CaVNO2 in I4/mcm, on the lattice of CaTaNO2; GAM; DOS within ~0.2 eV of E_F: 0.288 states/eV per atom